First-principles data

crystal; space group; theory; ρ(300 K) [uOhm cm]
rhombohedral TiBH; R-3m; r2SCAN; 9
hexagonal ScBC; P-6m2; r2SCAN; 8
NaRuAs; P4/nmm; r2SCAN; 22
BaCu; P63/mmc; PBEsol; 26
cubic PaPt5 intermetallic; F-43m; r2SCAN; 35
hexagonal Zr2Sn intermetallic; P6_3/mmc; r2SCAN; 52
B1 ThSb; -; PBEsol; 19
cubic ScRh2In intermetallic; Fm-3m; r2SCAN; 9
PdAg; P4/nmm; PBEsol; 4
tetragonal ZrZnGa2 intermetallic; P4/mmm; PBEsol; 7
ScRhPd4H4; Cmmm; r2SCAN; 64
rhombohedral sodium calcium nitride Na2Ca2N; R-3m; PBEsol; 8